interstitial hydrogen near the interface between SiO₂ and Ge(001), distance to interface 2 = 5.6 Å, in a-SiO₂, CN(O) = 1 at q = +1, CN(Si) = 1 at q = -1
functional: HSE06 hybrid DFT
remark: one site in one model; this method missed its lab check
isotropic H-1 hyperfine coupling of the atom with the most spin (charge state 0): 1466.5 MHz